We ran GFN1-xTB (tight binding) on Ge₃Si₅ in Amm2, #38 and found that its elastic Debye temperature θ_D is 415.7 K.

We ran SevenNet-0 (machine-learned potential) on CdO₃S₃Zn₅ in P3m1, #156 and found that its elastic Debye temperature θ_D is 287.7 K.

When MgO₅SiSn in Amm2, #38 is calculated with SevenNet-0 (machine-learned potential), the elastic Debye temperature θ_D is 560.3 K.

When Cs5Sr2Sb3 in I4/mmm is calculated with GGA-PBEsol, the elastic Debye temperature θ_D is 131.6 K.